Relaxed structures from a DFT study of Cu(acac)2 adsorbed on Al-terminated θ-CuAl2(001) precovered with 3.8 CH3 per nm²

They can include metastable forms and reference structures, such as a clean host or a free molecule. Learned potentials proposed many of the starting structures, and made any amorphous part.

A slab (Al80C17Cu31H35O4), relaxed in rev-vdW-DF2 with the first 60 atoms held:
167
Lattice="13.5152 0 0 0 13.5152 0 0 0 25" pbc="T T F"
Al 2.275 0.068 6
Al 5.474 0.428 6
Al 13.447 2.275 6
Al 3.131 2.635 6
Al 7.681 2.771 6
Al 10.88 3.131 6
Al 5.338 4.978 6
Al 8.537 5.338 6
Al 13.087 5.474 6
Al 2.771 5.834 6
Al 10.744 7.681 6
Al 0.428 8.041 6
Al 4.978 8.177 6
Al 8.177 8.537 6
Al 2.635 10.384 6
Al 5.834 10.744 6
Al 10.384 10.88 6
Al 0.068 11.24 6
Al 8.041 13.087 6
Al 11.24 13.447 6
Cu 0 0 7.218
Cu 9.461 1.352 7.218
Cu 5.406 2.703 7.218
Cu 1.352 4.055 7.218
Cu 10.812 5.406 7.218
Cu 6.758 6.758 7.218
Cu 2.703 8.109 7.218
Cu 12.164 9.461 7.218
Cu 8.109 10.812 7.218
Cu 4.055 12.164 7.218
Al 3.987 0.924 8.435
Al 7.186 1.284 8.435
Al 11.736 1.419 8.435
Al 1.419 1.779 8.435
Al 9.393 3.627 8.435
Al 12.591 3.987 8.435
Al 3.627 4.122 8.435
Al 6.826 4.482 8.435
Al 1.284 6.33 8.435
Al 4.482 6.69 8.435
Al 9.033 6.826 8.435
Al 12.232 7.186 8.435
Al 6.69 9.033 8.435
Al 9.889 9.393 8.435
Al 0.924 9.529 8.435
Al 4.122 9.889 8.435
Al 12.096 11.736 8.435
Al 1.779 12.096 8.435
Al 6.33 12.232 8.435
Al 9.529 12.591 8.435
Cu 0 0 9.653
Cu 9.461 1.352 9.653
Cu 5.406 2.703 9.653
Cu 1.352 4.055 9.653
Cu 10.812 5.406 9.653
Cu 6.758 6.758 9.653
Cu 2.703 8.109 9.653
Cu 12.164 9.461 9.653
Cu 8.109 10.812 9.653
Cu 4.055 12.164 9.653
Al 0.397 7.964 10.748
Al 2.312 0.171 10.76
Al 5.527 0.411 10.809
Al 7.722 2.829 10.8
Al 4.998 8.158 10.786
Al 8.18 8.514 10.812
Al 2.591 10.397 10.764
Al 5.856 10.693 10.752
Al 0.03 11.256 10.824
Al 8.062 13.075 10.779
Al 13.444 2.272 10.875
Al 3.173 2.779 10.931
Al 10.929 3.122 10.852
Al 5.305 5.01 10.861
Al 8.581 5.449 10.943
Al 13.074 5.448 10.877
Al 2.77 5.841 10.872
Al 10.792 7.663 10.857
Al 10.385 10.914 10.895
Al 11.237 13.415 10.911
Cu 2.776 8.14 12.044
Cu 9.463 1.337 12.126
Cu 5.466 2.62 12.051
Cu 1.296 4.093 12.15
Cu 12.158 9.503 12.125
Cu 8.103 10.747 12.089
Cu 4.108 12.19 12.095
Cu 0.022 13.491 12.133
Cu 10.874 5.475 12.233
Cu 6.755 6.806 12.201
Al 9.808 9.099 12.937
Al 4.38 9.918 12.947
Al 1.591 1.711 13.038
Al 9.342 3.66 13.015
Al 0.977 9.465 12.992
Al 1.872 12.008 12.982
Al 6.424 12.34 12.957
Al 11.785 1.48 13.07
Al 6.865 4.502 13.073
Al 1.386 6.496 13.206
Al 4.056 0.823 13.313
Al 9.214 12.65 13.273
Al 7.283 1.373 13.367
Al 4.697 7.32 13.441
Al 12.739 11.54 13.532
Al 12.835 4.747 13.584
Al 8.952 6.564 13.603
Al 12.197 7.449 13.562
Al 7.012 9.021 13.586
Al 2.922 4.066 13.938
Cu 5.345 2.978 14.324
O 2.602 5.808 14.51
C 11.727 1.712 15.042
O 4.643 0.707 15.051
C 3.664 6.653 15.137
H 2.423 8.465 15.148
O 7.299 1.701 15.205
C 9.426 12.168 15.199
H 9.719 11.111 15.282
H 11.184 0.818 15.384
H 11.162 2.593 15.377
H 12.713 1.716 15.526
O 3.827 3.64 15.47
C 11.928 7.819 15.524
C 12.654 11.58 15.527
C 13.05 4.553 15.569
C 8.804 6.151 15.567
C 7.128 9.202 15.584
H 3.954 11.695 15.623
H 8.421 12.256 15.644
H 11.209 8.631 15.71
H 0.119 3.659 15.833
H 9.459 5.308 15.842
H 7.769 5.88 15.835
C 2.971 7.816 15.849
H 10.127 12.762 15.797
H 0.079 5.433 15.942
H 12.899 8.13 15.95
H 6.59 10.122 15.873
H 11.88 10.922 15.942
H 0.115 11.222 15.892
H 12.501 12.598 15.913
H 8.155 9.274 15.971
C 5.031 13.479 16.044
H 12.087 4.502 16.098
H 11.589 6.93 16.075
H 6.635 8.352 16.085
C 4.405 5.873 16.155
H 9.099 7.023 16.169
C 4.424 4.541 16.344
C 7.247 1.094 16.356
H 3.72 8.438 16.362
C 4.091 12.395 16.469
H 2.26 7.429 16.601
C 6.234 0.195 16.722
H 3.098 12.823 16.685
H 9.33 1.286 16.802
H 4.946 6.476 16.888
H 5.842 3.139 17.158
C 8.359 1.43 17.3
H 4.456 11.838 17.34
C 5.086 3.863 17.501
H 8.298 2.501 17.559
H 6.386 13.157 17.65
H 4.343 3.295 18.085
H 8.321 0.836 18.221
H 5.574 4.594 18.159
